DFT-r2SCAN predicts that rhombohedral BTO (R3m) has a depth of the self-trapped electron's level of 0.91 eV, an electron self-trapping energy of 0.27 eV and a depth of the level of an electron self-trapped on Ti of 0.91 eV.
DFT-r2SCAN predicts that cubic AlTiCu2 (Fm-3m) has a net moment of 0.0 μB/atom.